Simulation summary

Task: estimate the r2SCAN+rVV10 result for tetragonal manganese platinum nitride Mn3PtN in P4/nmm, no. 129.
Answer: E_f -0.57 eV/atom

Q: What does r²SCAN give for rhombohedral europium zirconium nitride EuZrN2 in R-3m, no. 166?
A: The E_f is -1.73 eV/atom.

Q: What does r²SCAN give for Fe2ReN3 in P-6m2?
A: The E_f is 0.02 eV/atom.

Task: estimate the r²SCAN result for tetragonal intermetallic Cs4Mg4Pb3 in I4/mmm, no. 139.
Answer: E_f -0.17 eV/atom